Calculations on Zr$_{6}$WPt in No. 139 with r2SCAN yield a lattice parameter a of 4.712 Å, a c-axis lattice parameter of 14.95 Å, a density of 9.271 g/cm^3, an average nearest-neighbor distance of 2.928 Å, a min. Pt–1NN distance of 2.878 Å and a maximum first-shell Pt–neighbour separation r$_{max}$ of 2.878 Å.
Calculations on CaNi2GaSi in I4mm with PET-OMat-S (machine-learned potential) yield a V/N of 16.2 Å^3/atom.
With PET-OMat-S (machine-learned potential), we obtain for Ruddlesden-Popper Sr2TiO4 in I4/mmm (+1.2% shear strain between [110] and [001]) an E$_{strain}$ of 0.466 meV/atom and a shear stress τ of 0.873 GPa.
Calculations on Mg$_{2}$HfIn in No. 123 with PBEsol (remark: without LO-TO splitting) yield a highest optical phonon frequency at Γ of 277 cm⁻¹.
Calculations on K$_{4}$HgSb$_{2}$ in No. 166 with r²SCAN+rVV10 yield a calculated energy band gap of 1.16 eV.
With r2SCAN, we obtain for Zn2InSb2 in P-3m1 a lattice parameter a of 4.362 Å, a c-axis lattice parameter of 7.598 Å, a density of 6.486 g/cm^3 and an average nearest-neighbor distance of 2.812 Å.
With PBEsol+D3(BJ), we obtain for KAlGeO$_{4}$ in No. 82 a formation energy per atom of -2.27 eV atom⁻¹.
Calculations on Sn$_{2}$GeS$_{3}$ in No. 8 with BLYP (remark: doubtful: it relaxed to a cell whose proportions differ from the given one's by over 8%) yield a V/N of 27.8 Å^3/atom.
Calculations on TaOsFeZn in Imm2 with HSE06 yield a calculated energy band gap of 0.00 eV.
Calculations on ordered Sc$_{0.6}$Ga$_{0.2}$Al$_{0.2}$N in No. 107 with SCAN yield a V/N of 10.5 Å^3/atom.
With mBJ, we obtain for ordered Sc$_{0.5}$Al$_{0.5}$N in No. 166 (+2% biaxial strain in the (0001) plane) a calculated direct band gap of 2.491 eV.
With PBEsol, we obtain for NaMoTl$_{2}$F$_{6}$ in No. 225 (+1% biaxial strain in the (111) plane) a magnetic moment of 0.30 μB per atom.
With r²SCAN+rVV10, we obtain for Mn$_{7}$S$_{3}$Te$_{4}$ in No. 44 (on the lattice of Zn7S3Te4) a magnetic moment of 2.48 μB per atom.
With r2SCAN, we obtain for Ca2MgS3 in P-3m1 a bulk modulus K of 67 GPa.
With r2SCAN, we obtain for C49-titanium disilicide (-1% biaxial strain in the (100) plane) a maximum first-shell Ti–neighbour separation r$_{max}$ of 2.799 Å and a strain perpendicular to the (100) plane of 0.599 %.
Calculations on CaO (burnt lime) with HSE06+BSE yield a binding energy of the first direct exciton of 0.474 eV, an energy of the lowest optically active exciton of 5.157 eV and a real part of the complex refractive index at 589 nm with excitonic effects of 2.011. Measurements on it find a refractive index of 1.837 (cubic, 293 K).
With r2SCAN, we obtain for V$_{6}$WO$_{12}$ in No. 148 (on the lattice of In6WO12) (remark: without LO-TO splitting) a highest optical phonon frequency at Γ of 686 cm⁻¹.
With PET-OMat-S (machine-learned potential), we obtain for InGa2PBi2 in I-4m2 an elastic stiffness constant C$_{44}$ of 22.95 GPa, a Voigt-Reuss-Hill Poisson ratio ν$_{VRH}$ of 0.316, a polycrystalline longitudinal sound velocity of 3.118 km/s, a v$_{t}$ (polycrystal) of 1.619 km/s and a θ$_{D}$ from elastic constants of 171.8 K.
With HSEsol, we obtain for MnAu$_{4}$ in No. 12 (remark: not the ground state) a V/N of 16.7 Å^3/atom.
With r2SCAN, we obtain for SrHfF$_{6}$ in No. 225 (started as R-3) a total (electronic + ionic) dielectric constant of 4.9.
With PBEsol, we obtain for CdAuSn in No. 216 a formation energy per atom of -0.21 eV atom⁻¹.
Calculations on Sr$_{3}$PtO$_{4}$ in No. 139 with PBEsol yield a conduction-band effective mass of 0.79 m0.
Calculations on rutile tin(IV) oxide (+3.6% biaxial strain in the (110) plane, other dimensions held) with r2SCAN yield an average nearest-neighbor distance of 2.098 Å, a min. Sn–1NN distance of 2.074 Å and a maximum first-shell Sn–neighbour separation r$_{max}$ of 2.145 Å.
With optB88-vdW, we obtain for HfW in P4/nmm a calculated energy band gap of 0.00 eV.